Computed values

Compound, Case, Theory, Remark, Result
otherwise hydrogen-covered silicon (110) surface, "reaction C2H2(g) → C2H2* (addition to dangling bonds; one C atom bonds to each site) at two top atoms that face each other across a trough (bare Si and bare Si), 1.25 nm² simulation cell", r2SCAN+rVV10, -, "TS bond distance C-Si, shorter of the two bonds formed in the reaction 2.71 Å; TS bond distance C-Si, longer of the two bonds formed in the reaction 5.04 Å; lower bound on the TS imaginary frequency 184 1/cm"
"otherwise bare Si0.5Ge0.5(001)-2×1 surface, biaxially strained by −2.0% to match the in-plane lattice of Si", "reaction In(CH3)2* → InCH3* + CH3* (decomposition of an adsorbed fragment; the group's CH3 moves to a surface Si atom that is three or more bonds from its site, and its In atom bonds to a surface Si atom that is two bonds from its site) at the two atoms of one dimer (Si-In(CH3)2 and Si-CH3), 2.36 nm² simulation cell", r2SCAN+rVV10, one random arrangement of the alloy, TS distance between the C and Si atoms that become bonded 2.78 Å; TS distance between the In and Si atoms that become bonded 3.65 Å; d(In–C) at the TS (bond cleaved) 2.26 Å; lower bound on the TS imaginary frequency 65 1/cm